[DFT (r2SCAN)] amorphous InGaZnO4, Zn atom (bonded to 3 O and 1 H; to 4 O without the defect; 1.75 Å from the defect) at interstitial H (charge -1; as H on metal; nearest metals Ga at 1.6 Å, Zn at 1.7 Å, In at 2.9 Å, Zn at 3.0 Å and Zn at 3.5 Å) (remark: not checked against measurements; a learned potential made the glass; usually not the lowest form at this charge; includes a lasting rearrangement of the glass; without the cell's charged background, about 0.2 eV higher per unit of positive charge; with the core hole its sign may differ): initial-state Zn 1s core-level shift (CLS) from the mean Zn binding energy in the defect-free film = 0.42 eV, Zn 1s BE shift (initial state only, same atom, defective minus pristine) = 0.64 eV